DFT results

- Cs3Al2F9 (space group P63/mmc): DFT (r2SCAN) hole Frohlich coupling 20.5